Computed values

monoclinic HfO2 (P21/c), Sn on Hf's site next to a vacancy of O, charge -1, spin 1/2, on the O site with 3 Hf at a mean 2.08 Å, about C1 symmetry, nucleus: O with 2 Hf at 2.00 to 2.09 Å and 1 Sn at 2.12 Å, 2.12 Å from the atom with the most spin / r2SCAN on HSE06 geometries / ¹⁷O quadrupole coupling constant: -2.00 MHz / site spin magnetisation (Voronoi-cell integration): 0.037 electrons
alpha-quartz SiO2 (P3221), vacancy of O next to a vacancy of Si, charge -1, spin 1/2, about C1 symmetry, nucleus: O with 2 Si at 1.67 Å, part of the defect, 2.77 Å from the atom with the most spin / r2SCAN on HSE06 geometries / ¹⁷O quadrupole coupling constant: -7.94 MHz / site spin magnetisation (Voronoi-cell integration): -0.002 electrons